First-principles data

BST50 (Fm-3m); rSCAN (remark: doubtful: it includes the strain energy of another functional's geometry); formation energy -3.43 eV/atom
AgMo (P4/mmm); PET-OMat-S (machine-learned potential); lowest optical phonon at the zone centre (negative if imaginary) 116.8 cm⁻¹
PdCoOS (R3m), +2.4% uniaxial strain along [0001]; r²SCAN; calculated band gap 0.00 eV
MgSnCd2O4 (P4mm); WC; calculated band gap 0.19 eV